First-principles data

Crystal & Method & Acceptor ionisation energy [eV] \\
\hline
WSe2, doped with 10^20.7 cm⁻³ Nb, grown at 1100 °C with anion share 0.65 & HSE06 with charged-cell correction & 0.139 \\